Calculated properties

Calculations on rhombohedral cesium germanium trichloride (uniaxial strain ∥ [1-100]: +0.75%) with DFT-PBE yield a lowest optical-branch frequency at the BZ center (negative for an imaginary mode) of 25.46 cm^-1.
With PET-MAD-S 1.6 (machine-learned potential), we obtain for ordered PbSe0.5Te0.5 (space group R-3m) a lowest optical-branch frequency at the BZ center (negative for an imaginary mode) of 34.85 cm^-1.